* elemental rhodium in Fm-3m, #225, (11 9 -1) free surface, non-reconstructed, misoriented from the (110) plane: LDA on rescaled PBEsol geometries (remark: not checked against measurements) surface energy γ 3.16 J m-2
* P63mc phase of ZnO incorporating 2.6×10²¹ V atoms per cm³ in place of 6.25% of its Zn atoms, periodically doped with neutral impurities, r2SCAN cell parameters from before doping, excluding SOC: r²SCAN (remark: not checked against measurements; the Fermi level is uncertain) EF − EC 1.645 eV
* Si(100)-(2×1), with one F on each dimer atom, etch step (*Si)2(*SiF)SiF + Cl2(g) → (*Si)2SiClF + *SiClF (Cl2 breaking the Si-Si dimer bond), 1.18 nm² cell: RPBE//r²SCAN+rVV10 (remark: not checked against measurements; the molecule's second half may instead land elsewhere or escape) ΔE_rxn from isolated reactants to product -2.51 eV
* HfZrO4 in Pc, Sr on Hf's site next to Ta on Hf's site, an ordered alloy, in its lowest form at each charge: HSE (remark: not checked against measurements) relaxation volume ΔV_rel of the -1 charge state, Fermi energy at the valence band edge 10.6 Å³, relaxation volume at charge -1, Fermi level at the bottom of the conduction band 8.9 Å³, gradient of formation energy against tensile biaxial strain, (001) plane, charge -1, p-type limit (EF at VBM) -184 meV/%, slope of defect formation energy vs. tensile strain, uniaxial stress along [100], charge -1, Fermi level at the valence band edge -35 meV/%
* Si₄O₅N₂/Si(001) interface, Si dangling bond (backed by three Si, a model of the Pb1 centre) with added O (charge +1; 0.5 Å into the Si from the interface; nearest its centre are O at 0.8 Å, Si at 0.8 Å and Si at 2.4 Å) in a stack: PBEsol on HSE06 geometries (remark: atoms' shifts narrowly missed their lab check; one small model of the interface) defect-induced initial-state Si 2p core-level shift for one atom 3.9 Å from the defect center 1.06 eV, defect-induced O 1s BE shift without final-state effects (one atom 4.0 Å from the defect center, lower signed value of the 2 site types there) 0.24 eV, initial-state O 1s BE shift due to the defect for the atom with the higher of 2 distinct values 4.0 Å from its center 0.32 eV, defect-induced initial-state O 1s core-level shift for one atom 4.1 Å from the defect center 0.42 eV, defect-induced initial-state O 1s core-level shift for one atom 4.2 Å from the defect center 0.33 eV, defect-induced initial-state Si 2p core-level shift for one atom 4.4 Å from the defect center 0.33 eV
* H₂O(ads) → OH(ads) + H(ads) on Mo(321) at a F precoverage of 10.8 nm⁻², simulation cell of 1.11 nm² in the surface plane: r²SCAN+rVV10//rev-vdW-DF2 (remark: the same calculation in rev-vdW-DF2 missed its lab check on clean surfaces' barriers; the barrier may be too high, as the path starts above the reactants' lowest state; the layer rearranges into a higher form than its reference, and a lower one may exist; it binds differently on the clean surface) difference in gas-referenced transition-state energy between the covered and clean surfaces (covered − clean) 0.83 eV
* 4H-carborundum in P6₃mc, #186, Cl–P defect pair (Cl(C)–P(C)), 4H polytype, charge -1, spin 1/2, on the hexagonal site of C and the quasi-cubic site of C, about C1 symmetry, nucleus: C with 4 Si at 1.86 to 1.89 Å, 4.42 Å from the atom with the most spin: r²SCAN on HSE06 geometries (remark: probably depends on the cell's size; in a test radical the isotropic part was over 25% off the all-electron value) ¹³C Fermi contact term a 23.3 MHz, b(¹³C) (where A∥ = a + 2b) 0.81 MHz
* Al₂SbAs in P-4m2, #115, Zn interstitial, alloy with an ordered atomic arrangement: DD-RSH-CAM (remark: a further charge may be stable; a lower state may be missing; this method missed its lab check) highest stable defect charge state 2 e, lowest stable charge state 0.00 e
* wurtzite GaN with 8.33% Zn and 8.33% Hf on the cation sublattice, (0001)-oriented film at 0% epitaxial strain, biaxial, one Ga₄₀Zn₄Hf₄N₄₈ special quasirandom structure, uniform switching through the hexagonal layered (h-BN-type) phase: DFT-LDA (remark: the same calculation in r2SCAN+rVV10 missed its lab check; real films switch at far lower fields) intrinsic coercive field for forward switching, from the steepest slope of the energy path 37.3 MV/cm, backward-switching intrinsic Ec, from the steepest gradient of the energy–polarization path 36.9 MV/cm
* zincblende zinc monosulfide, vacancy–H defect pair (Va(S)–Hᵢ), defect charge +1, point group C2v: r²SCAN average distance between the defect H and its 2 neighbouring Zn atoms in a supercell of 64 lattice sites sampled at a single k-point 1.787 Å, total magnetic moment (spin contribution) 0 μB
* α-quartz silicon(IV) oxide in P3₂21, #154, P–Sn defect pair (P(Si)–Sn(Si)), ground-state configuration in each charge state: HSE (remark: the supercell may bias an open shell's anisotropy; not checked against measurements) formation energy sensitivity to equibiaxial tensile strain in the (001) plane for the defect with charge 0, ∂E_form/∂ε -30 meV/%, rate of change of the formation energy with uniaxial-stress tensile strain along [100], q = 0, lowest value over orientations -37 meV/%, strain derivative of the defect formation energy for uniaxial stress along [100] (tensile strain positive), charge state 0, maximum over defect orientations 18 meV/%
* orthorhombic (Pca2_1) Hf₀.₅Zr₀.₅O₂(001) ferroelectric capacitor with O-terminated RuO₂(100) electrodes at zero bias, 8 cation planes thick, ordered alloy, rutile RuO2 strained to fit the film, abrupt single-domain model, polarization counted from cubic fluorite, with 1/2 O removed and 1/2 N added for each outermost cation at its top interface, polarized toward the top interface, at the interface that the polarization points away from: r²SCAN+rVV10 (remark: not checked against measurements; an electrode reconstructed; the film became distorted at an interface; the film reconstructed here) areal density of contacts between zirconium in the film and oxygen in the electrode 5.0 per nm², d_min(Zr_film–O_electrode) 2.12 Å, average Zr(film)–O(electrode) contact distance 2.32 Å, areal density of contacts between zirconium in the film and ruthenium in the electrode 7.6 per nm², d_min(Zr_film–Ru_electrode) 2.92 Å, average Zr(film)–Ru(electrode) contact distance 3.36 Å
* (001)-stacked superlattice of perovskite-structured BaTiO₃ and CaTiO₃, 1 and 1 cation planes in turn, stress-free, space group Pmm2: GGA-PBEsol (remark: not checked against measurements; its symmetry isn't settled) calculated E_gap 2.02 eV
* F_O defect in a-In-Ga-Zn-O with a cation ratio of In:Ga:Zn = 1:3:6, host O site with Ga/Zn/Zn/In neighbours originally at 1.85/1.96/2.05/2.63 Å: r²SCAN (remark: a learned potential made the glass; not checked against measurements; one site in one model) Fermi level, counted upwards from the conduction band minimum, at which the ion takes two electrons and parts into a neutral O vacancy and a distant ion (charge +1) 0.58 eV
* hexagonal La2O3 in P-3m1, vacancy of O next to interstitial H, charge +1, on the O site with 6 La at 2.73 Å, atom: O with 4 La at 2.31 to 2.45 Å, 5.1 Å from the defect: HSE06 ΔSCF on r²SCAN geometries (remark: such values missed their lab check; the H fills the vacancy) ΔEB(O 1s) relative to the same site in the perfect lattice 0.21 eV, O 1s core-level binding energy shift relative to the average over O sites in the perfect crystal 0.34 eV
* non-crystalline In-Zn oxide of metal composition In:Zn = 1:1, O atom (bonded to 1 In and 2 Zn; 2.92 Å from the defect) at an O vacancy holding one H (charge +1; as H on metal; the missing O was bonded to 1 In and 2 Zn; nearest metals Zn at 1.8 Å, In at 2.1 Å, Zn at 2.4 Å, Zn at 3.4 Å and Zn at 3.5 Å): LAK on r²SCAN geometries (remark: such values missed their lab check; a learned potential made the glass; the structure isn't a minimum in HSE06) ¹⁷O NMR quadrupolar coupling parameter C_Q 4.42 MHz
* wurtzite ZnS with Cd on 25% of the cation sites, stress-free, one quasi-random Zn36Cd12S48 cell, uniform polarization reversal through the layered hexagonal structure: HSE06 on r²SCAN+rVV10 geometries calculated E_gap (at the transition state) 2.50 eV
* subsurface O migration toward the (111) surface of Ir, 1.7 O/nm², most stable site at 2.15–4.3 Å depth → most stable site at depth ≤ 2.15 Å: BEEF-vdW on rescaled rev-vdW-DF2 geometries (remark: not checked against measurements; magnetic, but relaxed without spin; the saddle leads to a state with a displaced host atom; not the effective barrier, as the route passes a lower minimum that would trap the atom) saddle-point energy relative to the initial site, ZPE not included 1.89 eV
* MoSi2 in I4/mmm, Bi migration by the vacancy mechanism, on Si's site, paired with a vacancy of Si, rich limits set by the pure elements or spontaneous vacancies, ignoring other compounds: r²SCAN (remark: this method missed its lab check; may not be converged with the cell's size; diffusion in real samples may be far faster) Mo-rich activation energy for diffusion via equilibrium vacancies 1.53 eV, Si-rich activation energy for diffusion via equilibrium vacancies 2.24 eV
* Sb_2 cluster supported on a MoTe₂ monolayer, most stable configuration found, no reaction with the surface: GGA-PBEsol (remark: the same calculation in r2SCAN+rVV10 missed its lab check) cluster binding energy per atom vs. separated adatoms on the surface (positive = bound) 1.28 eV, energy to remove one atom from the cluster as an isolated adatom 2.56 eV, Eb/n relative to isolated gas-phase atoms (positive = bound) 1.89 eV
* In-Ga-Zn oxide (amorphous, 2:1:2 metal atomic ratio), O atom (bonded to 2 In and 1 Ga; 3.43 Å from the defect) at an O vacancy holding one H (charge +1; as H on metal; the missing O was bonded to 2 In and 1 Zn; nearest metals In at 2.1 Å, Zn at 2.5 Å, Zn at 2.6 Å, In at 2.7 Å and Zn at 3.2 Å): HSE06 on r²SCAN geometries (remark: such values missed their lab check; a learned potential made the glass) ¹⁷O NMR quadrupolar coupling parameter C_Q 5.53 MHz
* pristine (10-10) facet of β-phase Si₃N₄, C atom (in C2H3O2; bonded to 2 O and C) of reacted acetic acid (split into C2H3O2 (on Si) and H (on N)), at a coverage of 0.76/nm²: PBEsol ΔSCF on r²SCAN+rVV10 geometries (remark: not checked against measurements; other products may be lower; less sure, as electrons probably drifted into a level that the hole pulls down) C 1s BE shift (reference: C attached to C and 2 O in AcOH vapor) -0.28 eV
* adsorbate-free RuO₂(110), ordered monolayer of the amine C4H11N (R-NH2 → RNH2*, R = butyl), 5.1 molecules/nm², 2 per cell: r²SCAN+rVV10 on rev-vdW-DF2 geometries (remark: this kind of calculation missed its lab check; r2SCAN+rVV10's magnetism here may be an artefact; such changes were mostly too negative; without spin, though the layer may be magnetic) work function difference (coated minus uncoated) -2.77 eV
* elemental lead in Fm-3m, #225, cleavage along the (110) plane, bulk interplanar distance at the cut d = 1.77 Å: RPBE on rescaled r²SCAN geometries (remark: not checked against measurements) ideal work of separation to form two surfaces relaxed with (1×1) periodicity 0.473 J m-2, rigid W_sep (both faces together, unrelaxed) 0.623 J m-2, ideal cleavage strength (rigid separation, estimated at the opening where the r2SCAN stress peaks) 3.53 GPa